Formula, Space group, Method, Remark, Compression modulus [GPa]
Rb2Zn2H4ClF, I4/mmm, rVV10, -, 43
Li2TeSeO6F2, Cm, HSE06+D3(BJ), -, 19
BaInPdCd, R3m, HSEsol, -, 45
Hf2W3Pt, R-3m, HSE06, -, 235
AlP3, R-3m, GFN1-xTB (tight binding), -, 85
Mo3HfC4, Cmmm, PET-OMat-S (machine-learned potential), -, 288
ZnTa3, Pm-3n, PET-OMat-S (machine-learned potential), -, 155
CsGeSbI6, P312, PET-OMAD-S (machine-learned potential), -, 9
IrB2, Pmmn, PET-MAD-S 1.6 (machine-learned potential), -, 248
GaAl2BSb4, R3m, PBEsol, -, 59
Cd2SrS3, Immm, PET-MAD-S 1.6 (machine-learned potential), -, 67
BiSnIn2Co, P3m1, HSE06, -, 57
Ti6Zr2HfCN2, Cm, PBEsol, -, 146
InY2Ge, Amm2, SevenNet-0 (machine-learned potential), -, 63
Nb3HfC4, Pm-3m, PET-OMat-S (machine-learned potential), -, 271
Ru3NbTaHf, P4mm, MACE-MPA-0 (machine-learned potential), -, 179
AuCuCs2O4, Amm2, MACE-MPA-0+D3(BJ) (machine-learned potential), doubtful: it relaxed to a cell whose proportions differ from the given one's by over 8%, 34
In6N3PAs2, P31m, PET-MAD-S 1.6 (machine-learned potential), -, 84
La6N4SO, C2/m, MACE-MPA-0 (machine-learned potential), -, 103
PdIr, P-6m2, PBEsol, -, 292
Au6VTa, Cmmm, SevenNet-0 (machine-learned potential), -, 150
Cu2V, P6/mmm, PBEsol, -, 189
MgNaBN2, I-4m2, PBEsol, -, 71
Ru3HgSiGe, I4/mmm, HSE06, -, 218
BeCdZn4S2TeSe3, P1, MACE-MPA-0+D3(BJ) (machine-learned potential), -, 63
AuPtCa2P2, P-6m2, optPBE-vdW, -, 79
Al6WMoTi4, C2/m, HSE06, -, 143
Mg2Cd2ZnTe5, Imm2, PET-MAD-S 1.6 (machine-learned potential), -, 39
AcLaTl2Se4, P2/m, HSE12s, -, 36
AuRb4Br3, Cmmm, MACE-MPA-0 (machine-learned potential), -, 13
Bi2Ba5O2, P4/mmm, HISS+SOC, -, 40
Mn3V2Si, R-3m, SevenNet-l3i5 (machine-learned potential), -, 181